Crystal	Symmetry	Case	Theory	Remark	Result
monoclinic HZO	Pc	O self-interstitial, polar orthorhombic phase, Hf and Zr in alternate (001) planes, charge 0, on the O site with 2 Zr at 2.04 to 2.16 Å and 1 Hf at 2.13 Å, atom: Zr with 8 O at 2.08 to 2.36 Å, 2.2 Å from the defect	HSE06 ΔSCF on r²SCAN geometries	such values missed their lab check, which had only other elements	Zr 3d XPS chemical shift relative to the defect-free host -0.03 eV
Ge_2O≡Ge dangling bond near the Ge(001)/Al$_2$O$_3$ interface	-	0.3 Å into the Ge from interface 2, the lower (001) face of Ge against Al2O3, total charge +1, reaction: Ge-H + H on an anion → bare Ge + H2	DFT (r2SCAN)	one path at one site in one model; not checked against measurements	E$_a$ (forward) 1.27 eV; barrier height for the reverse reaction 0.20 eV; E$_{FS}$ − E$_{IS}$ 1.07 eV
2H-MoSe$_2$ (P63/mmc) with 6.25% of the Se atoms replaced by Br (2.0×10²¹ cm⁻³)	-	bulk layered crystal, periodic array of neutral dopants, at the undoped r2SCAN+rVV10 lattice, no spin-orbit coupling	TASK on r²SCAN+rVV10 geometries	not checked against measurements	calculated energy gap of the pure host crystal 1.223 eV
amorphous Si3N4 with 4.3 NH2 and 4.3 NH per nm²	-	reaction [C5H7O2]* + Hf(OtBu)4 → OtBu* + [C5H7O2]Hf(OtBu)3 (Hf(OtBu)4 = tetrakis(tert-butoxo)hafnium) at a full inhibitor layer of acetylacetone (enol) (bound by Hacac + NH2* → C5H7O2* + NH3; 3.4 per nm²), less one molecule per cell,, 1.16 nm² cell, gas at 10 Pa	transition-state theory on r²SCAN+rVV10	not checked against measurements; crowded by its periodic images; from a constrained structure, not a true saddle; its edge-sharing tetrahedra may be unusually reactive; one patch of a glass that a learned potential made; the final products' energy is unknown; the slab has a lower form; with estimated vibrations	log10 of the site-normalised net rate (s⁻¹) at 150 °C, parallel reactions not considered -49.5; log10 of the site-normalised net rate (s⁻¹) at 250 °C, parallel reactions not considered -41.4; log10 of the site-normalised net rate (s⁻¹) at 350 °C, parallel reactions not considered -35.8
O vacancy in amorphous In–Ga–Zn–O with a cation ratio In:Ga:Zn of 3:1:2	-	168-atom sample no. 5	HSE06 (relaxed in HSE06) + transition-state theory with r²SCAN prefactors	a learned potential made the glass; not checked against measurements; the highest saddle's energy is only estimated	log₁₀(D / cm² s⁻¹) in charge state +2 at 100 °C -16.5; log₁₀(D / cm² s⁻¹) in charge state +2 at 200 °C -13.1; log₁₀(D / cm² s⁻¹) in charge state +2 at 300 °C -10.9; log₁₀(D / cm² s⁻¹) in charge state +2 at 400 °C -9.5
diamond-cubic Ge	Fd-3m	Sr on Ge's site	hybrid DFT (HSE06)	an unsure finite-size correction; not converged with the cell's size; spin-orbit coupling matters here, and is left out; a charge may not be stable; this method missed its lab check	ε(0/−) − E$_v$ 0.23 eV; E$_c$ − ε(0/−) 0.53 eV; ε(−/2−) − E$_v$ 0.35 eV; E$_c$ − ε(−/2−) 0.41 eV
Hf$_{0.5}$Zr$_{0.5}$O$_2$:Al (Pca2₁, 6.25% cation-site substitution, 1.56% of O sites vacant for charge balance)	-	(001) film at +2% biaxial strain, one quasi-random Hf15Zr15Al2O63 cell, uniform polarization reversal with oxygen crossing the cation planes, through Pbcm	DFT (LDA)	not checked against measurements	ferroelectric switching energy barrier 149.5 meV per formula unit; energy difference between the reversed and initial states at fixed dopant positions 9.6 meV per formula unit; spontaneous polarization P$_s$ (half the switched charge along c) 72.8 μC/cm2
a-Al$_2$O$_3$ with a surface OH coverage of 7.2 per nm²	-	reaction C2H5S* + H2 → EtSH + H* at a full inhibitor layer of ethanethiol (bound by EtSH + OH* → C2H5S* + H2O; 4.5 per nm²), 1.11 nm² cell	rev-vdW-DF2//r²SCAN+rVV10	r2SCAN+rVV10 missed its lab check on layers' densities and losses; an approximate top, which may be no true saddle; one patch of a glass that a learned potential made; the slab has a lower form	transition-state energy relative to the adsorbed state 1.48 eV; apparent activation energy relative to the separated reactants 1.44 eV